YFe2B2 (space group I4/mmm, tetragonal) by LDA (VWN) -> average DOS within approximately ±0.2 eV of the Fermi level 0.839 states/eV per atom, spin polarization P close to the Fermi level -40.53 %, largest single-site spin moment (m_max) 0.508 μ_B